At the r2SCAN level, the (100) surface of Cu2Sb-type MnAlGe (9.6 Å thick film) shows a magnetic moment per atom of 0.89 μB/atom.
According to PBEsol, a neutral missing Si atom (v_Si) (next to 5 Si, 3 Ta and 2 W) in TaWSi4 in C2/m (periodic cell with 36 atoms) has an electronic DOS in a window of about ±0.4 eV centered on the Fermi energy of 0.321 states/eV per atom.
According to LAK, a neutral missing O atom (v_O) (site 2 of 6) in γ-WO3 (W-rich limit, 32-atom supercell) (remark: doubtful: it includes the strain energy of another functional's geometry) has an energy of formation of 1.79 eV.
According to PBE, PdAs2 in I4/mmm has an electronic DOS in a window of about ±0.4 eV centered on the Fermi energy of 0.401 states/eV per atom.
According to PET-OMAD-S (machine-learned potential), W2MoSi6 in C222 has an atomic volume of 13.3 A^3/atom.
Experiment gives MoC (phase not stated) a work function of 3.8 eV. According to PBEsol, the (10-10) surface of MoC in P63/mmc (10.0 Å thick film) has a work function φ of 4.56 eV.
At the EAM (force field) level, the (110) surface of D03 Fe3Ni (6.0 Å thick film) shows a surface energy of 1.57 J/m2.
At the PBEsol level, TaWMo3P5 in P3m1 shows an electronic DOS in a window of about ±0.4 eV centered on the Fermi energy of 0.411 states/eV per atom.
Experimentally, HfN (B1, Fm-3m) has a formation enthalpy of -88.2 kcal/mol (298 K). At the PBEsol level, HfN in P63/mmc shows a formation energy of -1.95 eV/atom.
According to EAM (force field), WTa in Ama2 has an atomic volume of 17.2 A^3/atom.
According to vdW-DF-cx, Zn replacing Ge (Zn_Ge) in TiRuGe in P4/nmm (site fraction 1/8) has an electronic DOS in a window of about ±0.4 eV centered on the Fermi energy of 0.584 states/eV per atom.
According to LDA, a neutral missing O atom (v_O) (1-fold site) in H4CdZnO4 in P2/m (30-atom cell, chemical potentials of the pure elements) (remark: doubtful: it includes the strain energy of another functional's geometry) has an energy of formation of 3.64 eV.
At the PBEsol level, the (10-10) surface of 4H-SiC (hydrogen-terminated film, 8.0 Å thick) shows a z_max − z_min of the non-H nuclei in the slab of 7.077 Å and a smallest separation between two non-hydrogen atoms of 1.874 Å.
At the PBEsol level, the (110) surface of thortveitite (Sc2Si2O7) in C2/m (5.1 Å thick film) shows an electron affinity of 3.28 eV.
According to PBEsol, Ta2NbC2Si in I4mm has an electronic DOS in a window of about ±0.4 eV centered on the Fermi energy of 0.340 states/eV per atom.
At the r2SCAN+D3(BJ)-ATM level, Mg3ZnSi4O12 in C2 shows an atomic volume of 13.8 A^3/atom.